{"compound": "PSI", "space_group": "P3m1, #156", "method": "rev-vdW-DF2", "atomic volume [A^3/atom]": 24.5}
{"compound": "BaCu2Sn", "space_group": "R-3m, #166", "method": "HSE06", "ΔHf [eV/atom]": -0.34}
{"compound": "CaInP", "space_group": "P3m1, #156", "method": "PET-OMat-S (machine-learned potential)", "C44 [GPa]": 19.54, "ν_VRH": 0.248, "speed of sound (longitudinal, polycrystalline) [km s⁻¹]": 4.299, "transverse acoustic velocity vT in polycrystalline form [km s⁻¹]": 2.488, "Debye temperature from elastic constants [K]": 276.0}
{"compound": "Zr2CN4", "space_group": "P-3m1, #164", "method": "PBEsol", "Debye temperature from elastic constants [K]": 384.4}
{"compound": "GaAlSb2", "space_group": "P21/m, #11", "method": "LDA", "remark": "doubtful: the gap is so narrow that the bands may be crossed or inverted", "theoretical Eg [eV]": 0.04}
{"compound": "TiTaNb2C2", "space_group": "P3m1, #156", "method": "PET-OMAD-S (machine-learned potential)", "C44 [GPa]": 46.18, "ν_VRH": 0.326, "speed of sound (longitudinal, polycrystalline) [km s⁻¹]": 5.590, "transverse acoustic velocity vT in polycrystalline form [km s⁻¹]": 2.839, "Debye temperature from elastic constants [K]": 397.8}
{"compound": "WSTe", "space_group": "R3m, #160", "system": "+1% biaxial strain parallel to (0001)", "method": "rev-vdW-DF2", "strain energy per atom [meV atom⁻¹]": 2.831, "mean in-plane normal stress in the tension-positive convention [GPa]": 2.024}
{"compound": "Sc2AlGaN4", "space_group": "R3m, #160", "method": "r2SCAN", "theoretical Eg [eV]": 1.11}
{"compound": "Al4AsS3", "space_group": "I4/mmm, #139", "method": "HSE06", "atomic volume [A^3/atom]": 17.2}
{"compound": "KYS2", "space_group": "P-3m1, #164", "method": "r2SCAN", "static dielectric constant ε0": 11.1}
{"compound": "Si2Se", "space_group": "Cmcm, #63", "system": "at 2 GPa", "method": "v2-sregTM", "DOS near EF (about ±0.2 eV) [states/eV per atom]": 0.032}
{"compound": "LuScS2F2", "space_group": "Imma, #74", "method": "SevenNet-0+D3(BJ) (machine-learned potential)", "transverse acoustic velocity vT in polycrystalline form [km s⁻¹]": 2.668, "Debye temperature from elastic constants [K]": 366.8}